Calculated properties

HSE06 on r2SCAN geometries predicts that a Zn atom (bonded to 4 O; 2.82 Å from the defect) at an O vacancy (charge 0; the missing O was bonded to 1 In, 1 Ga and 2 Zn; nearest metals Ga at 1.7 Å, Zn at 1.7 Å, In at 2.6 Å, Zn at 2.8 Å and Ga at 3.7 Å) in amorphous InGaZnO4 (cooled at 3 K/ps) (remark: such values missed their lab check; a learned potential made the glass) has a ⁶⁷Zn quadrupolar coupling constant C_Q of 34.6 MHz. harmonic transition-state theory on rev-vdW-DF2 gives the reaction Al(MeCp)I2* → Al(MeCp)I* + I* on Al/Sc-terminated Al3Sc(111) (remark: this method missed its lab check on barriers) a log10(k_f/s⁻¹) at 200 °C of 11.5, a log10(k_f/s⁻¹) at 300 °C of 11.6, a log10(k_f/s⁻¹) at 400 °C of 11.7 and a base-10 logarithm of the reactive sticking coefficient at 300 °C of 0.0. DD-RSH-CAM predicts that Ge on Hf's site in HfZrO4 [P21] (an ordered alloy) (remark: the carriers may be the host's own; a charge may not be stable) has a (2+/0) thermodynamic transition level above the valence band edge of 1.64 eV and a (2+/0) thermodynamic transition level below the conduction band edge of 5.10 eV. LC-ωPBE-D3(BJ)/SMD//B3LYP-D4 predicts that the aqueous cleavage of the Ge-Te bond of GeH2(OH)-TeGeH3 (a cluster model of GeTe) by HCl (3 further explicit waters, etchant at 1 mol/L, its parts already together, direct path with no adduct) (remark: this method missed its lab check; the change with temperature is unreliable) has a log10 of the Eyring rate constant per bond (s⁻¹) at 80 °C and 1 M preassociated etchant of 2.9. r2SCAN on HSE06 geometries predicts that an Ag dopant on a Zn site (AgZn) in zinc oxide (charge +1, spin 1, about Cs symmetry, nucleus: O with 3 Zn at 2.02 Å and 1 Ag at 2.13 Å, 2.13 Å from the atom with the most spin, mean of 2 alike) has a ¹⁷O quadrupolar coupling constant C_Q of -4.53 MHz and a net spin within the atom's Voronoi cell of 0.296 electrons. ωB97X-D3(BJ) gives the initial complex formed between CuCl and SiF₂ in the gas phase en route to the insertion product Cu(SiClF₂) (spin singlet) a Cu-Cl bond length (bond that breaks during the reaction) of 2.09 angstrom, a MBO of the Cu–Cl bond that breaks in the reaction of 1.01, a Cu-Si bond distance (bond that forms during the reaction) of 2.17 angstrom, a Cu–Si Mayer BO (bond made in the reaction) of 1.01, a Si-Cl bond distance (bond that forms during the reaction) of 4.26 angstrom and a Si–Cl Mayer BO (bond made in the reaction) of 0.07. r2SCAN+rVV10//rev-vdW-DF2 gives I loss from adsorbed MoNI₃ to give MoNI₂* and I* on β-Mo₂N(001) with Mo/N termination (remark: the same calculation in rev-vdW-DF2 missed its lab check; the program warned about an electronic state) an activation energy (E_a) relative to the adsorbed reactant state of 0.04 eV. hybrid DFT (HSE06) predicts that a vacancy of B beside an adatom of H in free-standing monolayer h-BN (remark: may be a broken-symmetry spin state; such sites, shapes and spins missed their lab check) has a total spin magnetisation (q = 0) of 0.0 μ_B. rev-vdW-DF2//r2SCAN+rVV10 gives the reaction Mg(C5H5)2(g) + H* → MgC5H5* + C5H6(g) (exchange with a surface group; the molecule's C atom bonds to the surface group's H atom, and the rest of the molecule stays on the surface) at a surface Al atom on hydrogen-covered AlN(0001) (θ_H = 0.75 ML, cell area 1.00 nm²) (remark: not checked against measurements; other bonds change too) an overall reaction barrier, maximum energy rise from any state to a subsequent state, including product desorption of 3.34 eV. DFT (PBEsol) predicts that C at the (21-31) twin boundary in hcp Ru (1.07 solute atoms per nm²) (remark: the same calculation in r2SCAN missed its lab check) has a min. E_seg, E(most stable segregation site) − E(most stable site in bulk Ru) of -1.55 eV. detailed balance with unit sticking on optB88-vdW//rev-vdW-DF2 predicts that CO surface species on an Al₃Ta(110) slab with aluminum termination (remark: the same calculation in rev-vdW-DF2 missed its lab check on binding energies) has a common logarithm of the desorption rate coefficient k_des in s⁻¹ at 200 °C of 6.9, a common logarithm of the desorption rate coefficient k_des in s⁻¹ at 300 °C of 8.4 and a common logarithm of the desorption rate coefficient k_des in s⁻¹ at 400 °C of 9.5. binary-encounter-Bethe (BEB) theory on Hartree-Fock orbitals with an ωB97M-V threshold gives gaseous HfF4(NHMe2) (name: (dimethylamine)tetrafluorohafnium) (remark: not checked against measurements; Hartree-Fock's electronic state may differ from DFT's) an electron-impact TICS at 12 eV of 0.0514 Å², an electron-impact TICS at 15 eV of 0.298 Å², an electron-impact TICS at 20 eV of 2.13 Å², an electron-impact TICS at 30 eV of 6.62 Å², an electron-impact TICS at 50 eV of 11.3 Å² and an electron-impact TICS at 70 eV of 13.2 Å². PBEsol + non-self-consistent spin-orbit coupling on rescaled r2SCAN geometries predicts that a free-standing 1.11 nm thick (0001) film of MoP [P-6m2] (7 atomic layers, both faces Mo-terminated, with 5.5 O atoms/nm² adsorbed in an ordered layer on the top face, 300 K, current along [11-20]) (remark: not checked against measurements) has a ballistic conductance per unit width of 7.43 G₀/nm, an area-specific ballistic conductance G_bal/A of 0.521 ×10¹⁵ S/m², a ballistic conductance per unit area relative to bulk of 0.830, a conductivity relative to bulk at the same constant relaxation time of 0.356 and a ballistic conductance normalised by that of the bare film for the same transport direction of 0.773. ωB97M(2)//PBE0-D3(BJ) predicts that the gas-phase reaction Si(OiPr)4 → SiH(OiPr)3 + Me2CO (remark: not checked against measurements) has a heat of reaction at 298 K (ΔH, negative if exothermic) of 174.2 kJ/mol. LAK on r2SCAN geometries gives an O atom (neighbours Ga at 1.90 Å (which has 3 O), In at 2.10 Å (4 O), In at 2.20 Å (6 O), Zn at 2.24 Å (4 O); 2.75 Å from the defect) at an O vacancy (charge +1; the missing O was bonded to 1 In, 1 Ga and 1 Zn; nearest metals Ga at 1.7 Å, In at 2.1 Å, Zn at 2.4 Å, In at 3.5 Å and In at 3.5 Å) in a-InGaZnO (In:Ga:Zn = 1:1:4) (remark: a learned potential made the glass; it may ionize in a larger cell; this form is never the stable one in HSE06) a s contribution to the local spin moment in the PAW sphere of 0.006 electrons and a p-electron spin moment of the atom within its PAW sphere of 0.043 electrons. r2SCAN+rVV10//rev-vdW-DF2 gives the reaction Ta(N(CH3)2)2(NH2)* → Ta(N(CH3)2)2(NH)* + H* on N-terminated ε-TaN(10-11) (remark: this method puts whole depositions too far uphill) a Δ_rE for separately adsorbed species of -1.81 eV.